Calculated properties

Compound, Space group, System, Functional, RPBE energy relative to the mixture of competing phases [meV per atom]
hexagonal Nb3CN2, P6_3/mcm, compare: mixture, RPBE against the same mixture, 48
NiAs-type PtSb, P63/mmc, compare: mixture, RPBE against the same mixture, -11
NaLi2Cl3, P42/mnm, compare: mixture, RPBE against the same mixture, -28
PmMg14SnBi9, P-1, compare: mixture, RPBE against the same mixture, 33